Sr2Pd6GeSb (#12) by r²SCAN -> g(EF) 0.42 per eV per atom
Ca3IrGa3Ge2 (#189) by r²SCAN -> g(EF) 0.64 per eV per atom
Hf2Au2In (#136) by r²SCAN -> g(EF) 0.37 per eV per atom
Mg15Bi (#187) by r²SCAN -> g(EF) 0.37 per eV per atom
Sr4Ir2In3 (C2/m) by r²SCAN -> g(EF) 0.57 per eV per atom
SrNiAgGe2 (I-4m2) by r²SCAN -> g(EF) 0.56 per eV per atom
LaFe2Ga3 (#63) by r²SCAN -> g(EF) 0.48 per eV per atom
La2CuGa3Al4 (#115) by r²SCAN -> g(EF) 0.23 per eV per atom